According to r²SCANh, CdMg2Sb2 [Ibca] has a magnetic moment per atom of 0.00 μB/atom.
According to r²SCAN+U (on a learned potential's structures, which DFT didn't relax again where its forces were small, with any size correction from that potential's own relaxations), Ti4AcLa3O14 [R-3m] (ion: O, by: vacancy, directions: 3) has a migration barrier Em for 3D O diffusion by the vacancy mechanism of 0.65 eV.
According to r2SCAN, Ti6SrBa3HO13 [Cmmm] has an elastic shear modulus of 79 GPa and a tensile modulus of 200 GPa.
According to the study of a defect (r²SCAN+rVV10, against HSE06's band edges), a H interstitial defect in BeHgTe2 [I-42d] has a mid-gap defect formation energy in the most favourable chemical-potential limit of 1.97 eV and a H⁺ interstitial formation energy at the valence band edge of 1.10 eV.